Simulation summary

With ωB97M-V/SMD//B3LYP-D4, we obtain for the third transition state in the aqueous cleavage of the B-N bond of B(NH2)(OH)-NHB(NH2)2 (a cluster model of boron nitride) by H3PO4 (3 further explicit waters, etchant at 1 mol/L, associative path; at this point: B-N breaks) a Wiberg bond index of the B–N bond to the leaving group of 0.13, an intrinsic atomic orbital (IAO) charge on the B center of 0.91 e and a charge of the departing N atom in the intrinsic atomic orbital basis of -0.81 e. Calculations on the second transition state in the aqueous cleavage of the B-N bond of B(NH2)2-NHB(NH2)2 (a cluster model of boron nitride) by F⁻ (3 further explicit waters, etchant at 1 mol/L, associative path; at this point: H transfer) with ωB97M-V/SMD//B3LYP-D4 yield a Wiberg bond index of the B–N bond to the leaving group of 0.70, an intrinsic atomic orbital (IAO) charge on the B center of 0.82 e and a charge of the departing N atom in the intrinsic atomic orbital basis of -0.80 e.